When defect chalcopyrite cadmium indium telluride is calculated with PBE0, the computed Eg (direct) is 2.152 eV. Experimentally, CdIn2Te4 (I-4) has a smallest direct gap of 1.25 eV (293 K, unpolarized, optical absorption).
We ran PBE on SnSiO4 (P21) (+4.5% uniaxial strain along [010]) and found that its volume is 17.2 Å³ per atom.
When MgCdHgS3 (P3m1) is calculated with PBEsol, the VRH shear modulus G is 16.72 GPa, the Hill-averaged Young's modulus is 45.87 GPa, the elastic constant C11 is 88.74 GPa, the elastic constant C12 is 49.16 GPa and the elastic constant C13 is 42.07 GPa.
When YbH2 (ytterbium(II) hydride) (No. 62) (+2% [100] uniaxial strain, lateral dimensions fixed) is calculated with PBEsol (remark: doubtful), the longest center-to-vertex distance in the Yb coordination polyhedron is 2.510 Å.
We ran MACE-MPA-0+D3(BJ) (machine-learned potential) on SrCaHf2O6 (No. 99) and found that its formation energy from the elements is -3.56 eV/atom.
When FeZnPBr (No. 160) is calculated with rev-vdW-DF2 (remark: not the ground state), the volume is 17.5 Å³ per atom.
When CsGeI3 (caesium germanium iodide) (No. 127) is calculated with PBEsol, the electron effective mass is 0.11 m_e.
We ran PBE on BaSrFeBiSe6 (F-43m) and found that its net spin moment is 0.34 μB/atom.
We ran LDA on Sb2Te3 (antimony tritelluride) (No. 166) and found that its elastic constant C44 is 42.64 GPa.
We ran PBEsol on Hf2TiVO8 (No. 8) (remark: doubtful) and found that its electron effective mass is 5.86 m_e.
We ran PBE on Mg3CdHgSSe4 (No. 6) (biaxially strained by +1.2% in the (001) plane) and found that its hole eff. mass (directional harmonic avg.) is 0.272 m_e.
When RhCo (No. 166) is calculated with rSCAN, the net spin moment is 1.39 μB/atom.
When Ag2TaNbO6 (No. 146) is calculated with PBE (remark: without LO-TO splitting), the ω_max(Γ) is 865 1/cm.
We ran LDA on Na2Bi2S3Se (No. 44) (+0.8% [001] uniaxial strain) (remark: doubtful: the k-points may have missed a band edge, or a crossing of bands) and found that its computed bandgap energy is 0.48 eV.
We ran LAK on Pd2GeSi (No. 11) (+2.25% [010] uniaxial strain) and found that its electronic density of states near the Fermi level (within about 0.2 eV) is 0.247 states/eV per atom.
When ZrTiN2 (No. 10) is calculated with PBEsol, the electronic density of states near the Fermi level (within about 0.4 eV) is 0.374 states/eV per atom.
We ran GFN1-xTB (tight binding) on rutile TiO2 (P42/mnm) (-0.75% biaxial strain in the (100) plane) and found that its computed Eg (direct) is 1.484 eV. Experiment gives unstrained TiO2 (rutile, P42/mnm) a smallest direct gap of 3.2 eV.
We ran PET-OMAD-S (machine-learned potential) on SnGeSi (No. 156) (-3% [11-20] uniaxial strain, lateral dimensions fixed) and found that its ΔE vs. the undeformed cell is 7.867 meV atom⁻¹ and its applied uniaxial stress (σ > 0 for tension) is -3.368 GPa.
We ran PBE on Sr2HfTiO6 (No. 225) (remark: doubtful) and found that its hole eff. mass (directional harmonic avg.) is 1.251 m_e.
We ran PBE on CrN (chromium mononitride) (No. 139) (remark: doubtful: it includes the strain energy of another functional's geometry) and found that its formation energy from the elements is -0.15 eV/atom. When CrN (Fm-3m) is measured, the formation enthalpy is -29.8 kcal/mol (298 K).
When ZnSiO3 (zinc metasilicate) (No. 44) (relaxed from the Imm2 structure) is calculated with PBEsol, the computed Eg (direct) is 2.538 eV.
We ran WC on GaNi2Al (No. 225) and found that its volume is 11.9 Å³ per atom.
We ran r2SCAN on CsCl-type LiHg and found that its elastic constant C44 is 29.12 GPa, its VRH Poisson's ratio is 0.283, its polycrystalline longitudinal sound velocity is 2.523 km/s, its polycrystalline transverse sound velocity is 1.388 km/s and its θD from elastic constants is 175.1 K.
We ran CHGNet 0.3.0 (machine-learned potential) on BaSnO2S (P4/mmm) and found that its elastic constant C44 is 16.02 GPa, its VRH Poisson's ratio is 0.342, its polycrystalline longitudinal sound velocity is 5.178 km/s, its polycrystalline transverse sound velocity is 2.536 km/s and its θD from elastic constants is 320.3 K.